{"compound": "Al2Ga2InP5 (100)", "space_group": "Imm2, #44", "system": "5.8-Å-thick slab", "method": "LDA", "surface energy γ [J m⁻²]": 1.03}
{"compound": "In2SSe", "space_group": "Pmn2_1, #31", "method": "PET-MAD-S 1.6+D3(BJ) (machine-learned potential)", "G_VRH [GPa]": 20.74, "polycrystalline Young's modulus (Hill) [GPa]": 51.54, "maximum phonon frequency at Γ (simulation cell) [1/cm]": 311.6, "excess enthalpy over a mechanical mixture of Pnnm InS and Pnnm InSe [meV/atom]": 6.756, "isotropic Poisson ratio (VRH)": 0.242, "longitudinal wave speed c_L in a polycrystal [km/s]": 3.299}
{"compound": "Zr2Mo2C3Si", "space_group": "P63mc", "system": "Al substituting for Si, 25% Al", "method": "PBE", "density of states N(E) averaged over approximately E_F ± 0.4 eV [states/eV per atom]": 0.361}
{"compound": "LiPS4Zn (100)", "space_group": "I-4, #82", "system": "8.6-Å-thick slab", "method": "PBEsol", "mean distance to the closest neighbouring atom [angstrom]": 2.119, "film thickness t from the outermost nuclear positions [angstrom]": 8.362, "minimum nearest-neighbour distance [angstrom]": 1.972}
{"compound": "Al2GaN3", "space_group": "Cmc2_1, #36", "system": "magnesium dopant on a gallium site, 1 out of 4", "method": "PBEsol", "a [angstrom]": 3.133, "lattice constant b [angstrom]": 16.48, "c [angstrom]": 5.056, "mean distance between the dopant and its 4 nearest neighbours [angstrom]": 2.036, "atomic volume change ΔΩ/Ω_0 [%]": 1.101}
{"compound": "Mg2S6SeTeZn6", "space_group": "Cm, #8", "method": "SevenNet-l3i5+D3(BJ) (machine-learned potential)", "G_VRH [GPa]": 20.60, "polycrystalline Young's modulus (Hill) [GPa]": 55.87, "maximum phonon frequency at Γ (simulation cell) [1/cm]": 399.0, "excess enthalpy over a mechanical mixture of Cm Zn8S6SeTe and Cm Mg8S6SeTe [meV/atom]": 31.56, "isotropic Poisson ratio (VRH)": 0.356, "longitudinal wave speed c_L in a polycrystal [km/s]": 4.786}
{"compound": "O4PbSn3", "system": "free-standing 2D crystal", "method": "PBEsol", "a [angstrom]": 5.406, "vertical height h between the lowest and highest atoms [angstrom]": 2.441}
{"compound": "Na2CuInP2", "system": "(001) film, about 7 Å thick, with K for the outermost Na", "method": "LDA", "remark": "doubtful", "E_vac − E_F [eV]": 0.56}
{"compound": "GePt2Si (100)", "space_group": "Pmn2_1, #31", "system": "7.3-Å-thick slab", "method": "r²SCAN", "E_vac − E_F [eV]": 4.86}
{"compound": "C15 Ir2Sc", "system": "neutral iridium vacancy defect, 24 atoms per supercell", "method": "PBEsol", "density of states N(E) averaged over approximately E_F ± 0.4 eV [states/eV per atom]": 0.791}
{"compound": "Sc", "space_group": "Fm-3m, #225", "system": "tantalum on a lattice site, 1 out of 27", "method": "vdW-DF", "remark": "doubtful: it includes the strain energy of another functional's geometry", "energy of substitution [eV]": 0.38}
{"compound": "BPTa2", "space_group": "R-3m, #166", "method": "SevenNet-l3i5 (machine-learned potential)", "elastic modulus C44 [GPa]": 109.1, "isotropic Poisson ratio (VRH)": 0.340, "longitudinal wave speed c_L in a polycrystal [km/s]": 4.905, "aggregate shear-wave velocity V_S [km/s]": 2.416, "Debye temperature from elastic wave velocities [K]": 333.9}